First-principles data

O vacancy with added H near the amorphous ZrO2/amorphous Al2O3 interface, 0.9 Å into the a-Al2O3 from interface 1 | HISS (remark: one site in one model; shallow levels aren't counted; the passivant doesn't stay bonded at the defect; a nearby site is lower; a lower state of another sort isn't counted; includes a wider rearrangement of the stack; its depth differs with its charge) | equilibrium charge state for EF = E_VBM of a-ZrO2 3 e | most stable charge state when EF lies at the CBM of a-ZrO2 0.00 e
α-Al2O3 (R-3c), C on O's site next to Cl on O's site, charge 0, spin 1/2, about C1 symmetry, nucleus: Al with 3 O at 1.76 to 1.87 Å, 1 C at 1.97 Å and 1 Cl at 2.19 Å, 1.97 Å from the atom with the most spin | HSE06 (remark: the isotropic part lacks core polarization) | ²⁷Al isotropic hyperfine coupling constant 37.7 MHz | ²⁷Al dipolar hyperfine coupling b (A∥ = a_iso + 2b) 5.02 MHz
the reaction cyclo[CH(SiI2)CHCHCHCH]* → (Cp)* + SiI2* on Co/Si-terminated CoSi2(110) | harmonic transition-state theory on r2SCAN+rVV10//rev-vdW-DF2 (remark: the same calculation in rev-vdW-DF2 missed its lab check on barriers; an adsorbate has partly split; further bonds break past the saddle) | common logarithm of the rate constant of the back reaction in s⁻¹ per site, at 300 °C and unit coverages 7.1
Mg diffusion in bulk hcp Ru | RPBE (remark: the same calculation in r2SCAN missed its lab check) | diffusion activation energy Q, including any defect formation 4.54 eV
hydroxyl-covered m-HfO2(-111) with terminal OH at 2.3/nm², bridging OH at 2.3/nm² and H2O at 2.3/nm², C atom (in C5H7O2; bonded to 3 H and C; C-C 1.50 Å) of reacted acetylacetone (enol) (split into C5H7O2 (on Hf) and H (on O)), θ = 0.76 nm⁻² | r2SCAN ΔSCF on r2SCAN+rVV10 geometries (remark: not checked against measurements; other products may be lower) | carbon 1s core-electron binding energy shift (ΔCEBE) relative to the C site bonded to 3 H and one C in gaseous H(acac), 1.49 Å from its non-hydrogen neighbor -0.87 eV | initial-state part of the C 1s shift (relative to C bonded to 3 H and C in gaseous Hacac, 1.49 Å from its heavy neighbour) 0.07 eV | final-state (screening) part of the C 1s shift (relative to C bonded to 3 H and C in gaseous Hacac, 1.49 Å from its heavy neighbour) -0.94 eV
RuTi (Pm-3m), N migration by the interstitial mechanism | r2SCAN+rVV10 on rescaled r2SCAN geometries (remark: not checked against measurements) | activation barrier for 3D migration neglecting zero-point vibrational energy 2.03 eV | energy barrier to diffusion in 3D with zero-point vibrational energy from r2SCAN 2.01 eV
β-Si3N4(0001) with 6.0 NH2 and 6.0 NH per nm², etch step (*N)2(*NH)SiF + HF(g) + H2O(g) → (*N)2SiF2···*NH2 + H2O(g) (HF adding across the Si-N back bond (to *NH), with H2O as the proton's relay; biaxially strained by -2%), 1.44 nm² cell | transition-state theory on HSE06-D3(BJ)//r2SCAN+rVV10 (remark: r2SCAN+rVV10 missed its lab check on barriers; other bonds change too; the products lie above the transition state) | log base 10 of the per-second reaction rate constant of the adsorbed species at 25 °C -11.8 | log base 10 of the per-second reaction rate constant of the adsorbed species at 250 °C -1.5 | log base 10 of the per-second reaction rate constant of the adsorbed species at 600 °C 4.0
amorphous In-Ga-Zn oxide (In:Ga:Zn = 2:3:1), O atom (bonded to 1 In and 2 Zn at 1.92 to 2.02 Å), defect-free, quenched sample 4 | LAK on r2SCAN geometries (remark: such values missed their lab check; a learned potential made the glass) | C_Q(¹⁷O) 4.03 MHz
gas-phase dissociation TiEt4 → TiEt3 + C2H5 | ωB97M-V//ωB97X-D3(BJ) (remark: not checked against measurements) | bond strength (BDE, 0 K) 2.49 eV
reaction Ir(cod)* + O* → Ir(cyclo[CH2CH2CHCHCH2CHCHCH])* + OH* on Ir(100), cod: 1,5-cyclooctadiene | r2SCAN+rVV10//rev-vdW-DF2 (remark: the same calculation in rev-vdW-DF2 missed its lab check) | activation energy Ea (reference: reactants adsorbed separately) 1.11 eV
VN (P-6m2), Ag on V's site, rich limits set by the pure elements or spontaneous vacancies, ignoring other compounds | r2SCAN (remark: not checked against measurements) | solution energy of Ag under V-rich conditions, relative to bulk Ag 7.05 eV | solution energy of Ag under N-rich conditions, relative to bulk Ag 4.34 eV
the gas-phase dissociation Zr(OMe)4(PH3)⁻ → Zr(OMe)4⁻ + PH3 | ωB97M-V//ωB97X-D3(BJ) (remark: not checked against measurements; the ion is at best metastable) | dissociation energy at 0 K 0.16 eV
amorphous multicomponent oxide with In, Ga and Zn cations in a mole ratio of 1:1:2, O atom (bonded to 2 In and 1 Zn; 3.62 Å from the defect) at an O vacancy (charge 0; the missing O was bonded to 1 In and 2 Zn; nearest metals Zn at 1.6 Å, Zn at 1.6 Å, In at 2.1 Å, Zn at 2.8 Å and In at 3.0 Å) | r2SCAN (remark: not checked against measurements; a learned potential made the glass; with the core hole its sign may differ) | initial-state chemical shift of the O 1s binding energy from its mean in the defect-free film -0.59 eV | O 1s binding energy shift in the initial-state approximation, relative to the same atom without the defect 0.00 eV
gas-phase dissociative electron attachment e⁻ + SnH3(OSiMe3) → SnH2(OSiMe3)⁻ + H | CCSD(T)//ωB97X-D3(BJ) (remark: not checked against measurements) | thermochemical onset at 0 K 0.78 eV
AlN with dual cation substitution by Zn (16.7%) and Ti (16.7%) in the layered-hexagonal (h-BN-type) phase, layers held planar, on a wurtzite-phase (0001) template at +1% epitaxial strain, single quasirandom Al32Zn8Ti8N48 supercell | HSE06 on r2SCAN+rVV10 geometries (remark: not checked against measurements) | energy difference from the wurtzite film, E − E_film(wurtzite) 265.5 meV per formula unit
reaction Si2H6* → 2 SiH3* on Ni/Si-terminated NiSi(111) precovered with 1.9 Me-amd per nm², 1.54 nm² cell, Me-amd: N,N'-dimethylacetamidinate | optB88-vdW//rev-vdW-DF2 (remark: the same calculation in rev-vdW-DF2 missed its lab check on clean surfaces' barriers; the layer rearranges into a higher form than its reference, and a lower one may exist; the search may have missed a lower arrangement of the layer; the barrier may be far too high, as the top wasn't joined to the reactant; getting through the layer probably has a higher barrier; no saddle, as the path falls straight to the products) | E_max(proposed path) − E(separately adsorbed products) 1.67 eV
pristine Cu(111), surface Cu atom (bonded to 9 Cu, and to Hf of the adsorbate; 0.1 Å above the adsorbate-free surface's top heavy atom) beside intact adsorbed Hf(NEtMe)4, θ = 0.67 nm⁻² | RPBE ΔSCF on r2SCAN+rVV10 geometries (remark: its lab check passed, but had no case like this) | EB(Cu 2p3/2) (EF = 0, calibrated to one experimental line) 932.63 eV | copper 2p3/2 core-electron binding energy shift (ΔCEBE) from the same level in the substrate -0.18 eV
amorphous InGaO_x (In/Ga = 3/1), In atom (neighbours O at 2.07, 2.11, 2.22 and 2.32 Å; H at 1.97 Å; nearest metal In at 3.33 Å; 1.97 Å from the defect) at an O vacancy holding one H (charge -1; as H on metal; the missing O was bonded to 4 In; nearest metals In at 2.0 Å, In at 2.3 Å, In at 2.3 Å, In at 2.3 Å and In at 3.6 Å) | HSE06 on r2SCAN geometries (remark: such values missed their lab check, which had only other elements; a learned potential made the glass; it may ionize in a larger cell; metals trap two of the electrons, and in HSE06 such forms are almost never as stable as charge +1) | ¹¹⁵In quadrupole coupling C_Q (eQV_zz/h) 249 MHz | EFG asymmetry parameter η 0.82
amorphous GaZnO_x (Ga/Zn = 2/1), O atom (of a hydroxyl; neighbours Zn at 1.89 Å (which has 4 O), Zn at 1.89 Å (4 O); H at 0.992 Å; 0.99 Å from the defect) at interstitial H (charge +1; as a hydroxyl; nearest metals Zn at 2.3 Å, Ga at 2.4 Å, Zn at 2.5 Å, Ga at 2.7 Å and Ga at 3.2 Å) | r2SCAN with a full core hole (remark: such values missed their lab check; a learned potential made the glass; includes a lasting rearrangement of the glass) | defect-induced shift of the same atom's O K-edge onset 0.80 eV | defect-induced shift of the same atom's O K-edge absorption centroid 0.95 eV
amorphous GaZnO_x (Ga/Zn = 1/1), O atom (bonded to 3 Ga; 3.74 Å from the defect) at an O vacancy (charge +2; the missing O was bonded to 2 Ga and 2 Zn; nearest metals Ga at 1.8 Å, Ga at 2.0 Å, Zn at 2.1 Å, Zn at 2.6 Å and Zn at 3.4 Å) | r2SCAN (remark: such values missed their lab check; a learned potential made the glass) | C_Q(¹⁷O) 4.71 MHz | EFG asymmetry parameter η 0.19
amorphous In-Ga oxide (In:Ga = 1:5), O atom (of a hydroxyl; neighbours Ga at 1.95 Å (which has 4 O), Ga at 2.24 Å (5 O), In at 2.24 Å (6 O); H at 0.995 Å; 0.99 Å from the defect) at interstitial H (charge +1; as a hydroxyl; nearest metals Ga at 2.4 Å, Ga at 2.5 Å, Ga at 2.6 Å, In at 2.8 Å and Ga at 2.8 Å), 1 eV broadening, energy scale calibrated to ZnO's measured peak | r2SCAN with a full core hole (remark: not checked against measurements; a learned potential made the glass) | cross section at the 1st of 3 maxima in the O K-edge NEXAFS spectrum 1.00 Mb | σ_peak (O K-edge, 2nd of 3 peaks) 0.83 Mb | σ_peak (O K-edge XAS, peak 3 of 3) 1.18 Mb
α-quartz SiO2(10-10) with 7.6 vicinal silanols per nm², after adsorbing 4.6 HCl per nm², A = 1.31 nm² per surface cell | rev-vdW-DF2//r2SCAN+rVV10 | change in vacuum level on surface modification, aligned to the potential in the slab interior 0.29 eV
reaction 3 Ni(s) + SiH(CH3)3(g) → Ni3Si(s) + 1/2 C(s) + 5/2 CH4(g) | r2SCAN+rVV10//rev-vdW-DF2 (remark: not checked against measurements) | ZPE-uncorrected reaction energy (electronic energies only) -2.11 eV | reaction free energy at 200 °C with each gas at 1 bar -2.86 eV | reaction free energy at 300 °C with each gas at 1 bar -3.02 eV | reaction free energy at 400 °C with each gas at 1 bar -3.17 eV
h-boron nitride (P63/mmc), substitutional Si impurity at the B site paired with a substitutional Mg impurity at the B site (Si_B–Mg_B), at the measured lattice, charge +1, spin 1/2, about C1 symmetry, nucleus: Si with 4 N at 1.63 to 1.99 Å, part of the defect, 4.05 Å from the atom with the most spin | r2SCAN on HSE06 geometries (remark: the isotropic part lacks core polarization) | isotropic hyperfine constant a(²⁹Si) -10.4 MHz | ²⁹Si anisotropic hyperfine parameter b (with A∥ = a + 2b) -2.68 MHz
capacitor at V = 0 (film: wurtzite Al0.86B0.14N (0001), both electrodes: VN (111) with V termination), 8 cation layers thick, ordered alloy with zigzag minority-cation chains, rock-salt VN strained to match the film, single domain | RPBE on r2SCAN+rVV10 geometries (remark: the same calculation in HSE06 missed its lab check; an interface reacted; sensitive to spin) | EC − EF at the interface that the polarisation points away from 1.88 eV | electron Schottky barrier height with polarization pointing toward the interface 2.11 eV | p-type Schottky barrier with polarisation pointing away from the interface 2.66 eV | p-type Schottky barrier with polarisation pointing towards the interface 2.42 eV
oxygen vacancy in amorphous Ga–Zn–O (Ga:Zn = 1:2), 156-atom cell, configuration 7 | HSE06 (relaxed in HSE06) + transition-state theory with r2SCAN prefactors (remark: a learned potential made the glass; not checked against measurements; corrected for the glass's own relaxation) | log10 of the frequency factor D0 for diffusion in cm²/s, charge +2, 100–400 °C -0.5
cubic yttrium oxide, Sb interstitial migration, path: the lowest for long-range travel, charge -1 | r2SCAN (remark: a rival form or path lies close; it may have changed its form; not checked against measurements) | Em at +2% biaxial (001) in-plane strain, most favourable orientation 1.539 eV
amorphous InZnO_x (In/Zn = 5/1), In atom (with a share of the trapped electrons; neighbours O at 2.06, 2.13, 2.16 and 2.21 Å; nearest metal In at 3.02 Å; 2.19 Å from the defect) at an O vacancy (charge 0; the missing O was bonded to 3 In; nearest metals In at 1.8 Å, In at 1.9 Å, In at 2.2 Å, Zn at 3.4 Å and Zn at 3.5 Å) | LAK on r2SCAN geometries (remark: such values missed their lab check, which had only other elements; a learned potential made the glass; it may ionize in a larger cell; includes a lasting rearrangement of the glass) | ¹¹⁵In quadrupole coupling C_Q (eQV_zz/h) 315 MHz | EFG asymmetry parameter η 0.47
the gas-phase abstraction Rh(MeCp)(chd) + NH2 → Rh(cyclo[C(CH2)CHCHCHCH])(chd) + NH3, chd: 1,3-cyclohexadiene | transition-state theory with Eckart tunneling on PW6B95-D3(BJ)//ωB97X-D3(BJ) (remark: not checked against measurements) | log10 of the bimolecular rate constant in cm³/(molecule·s) at 100 °C (high-pressure limit) -15.2 | log10 of the bimolecular rate constant in cm³/(molecule·s) at 200 °C (high-pressure limit) -15.0 | log10 of the bimolecular rate constant in cm³/(molecule·s) at 300 °C (high-pressure limit) -14.7 | log10 of the bimolecular rate constant in cm³/(molecule·s) at 400 °C (high-pressure limit) -14.6
rhombohedral barium titanate (R3m), interstitial Li (Li_i) | HSE06 (remark: a lower state may be missing; a further charge may be stable; this method missed its lab check) | highest stable charge q 1 e | lowest charge state that is stable 0.00 e
Ta/Mo(211) (single adatom) | transition-state theory on r2SCAN+rVV10 (remark: this method missed its lab check on barriers; the program warned about an electronic state; the slab's magnetism may be an artefact; the prefactor is assumed, and may be tenfold off) | adatom-surface atom exchange rate per path at 25 °C 5.4e-11 s⁻¹ | adatom-surface atom exchange rate per path at 100 °C 1.8e-06 s⁻¹ | adatom-surface atom exchange rate per path at 250 °C 0.27 s⁻¹ | adatom-surface atom exchange rate per path at 400 °C 200 s⁻¹
amorphous multicomponent oxide with In, Ga and Zn cations in a mole ratio of 1:2:1, In atom (with a share of the trapped electrons; neighbours O at 2.13, 2.19 and 2.25 Å; nearest metal Ga at 2.88 Å; 2.83 Å from the defect) at interstitial H (charge -1; as a hydroxyl; nearest metals Ga at 2.4 Å, Ga at 2.4 Å, In at 2.8 Å, Ga at 2.9 Å and Ga at 3.0 Å) | HSE06 ΔSCF on r2SCAN geometries (remark: not checked against measurements; a learned potential made the glass; it may ionize in a larger cell; metals trap two of the electrons, and in HSE06 such forms are almost never as stable as charge +1; includes a lasting rearrangement of the glass; without the cell's charged background, about 0.2 eV higher per unit of positive charge) | In 3d core-level binding energy shift relative to the In average in the defect-free film -1.02 eV